Crystal; Case; Functional; Remark; Transition-state interatomic distance of the H–N bond made in the reaction [Å]; Transition-state interatomic distance of the Si–O bond made in the reaction [Å]; TS bond length of the O–H bond that is cleaved [Å]; TS bond length of the Si–N bond that is cleaved [Å]; Lower bound on ν_imag at the transition state [cm^-1]
hydroxylated anatase TiO2(001), with 4.7 terminal OH per nm²; reaction O-H* + SiH3(NiPr2) → O-SiH3* + HNiPr2 (first ligand exchange), 1.28 nm² cell; r2SCAN+rVV10; the saddle covers only a later part of the step; 1.03; 2.42; 1.90; 1.88; 38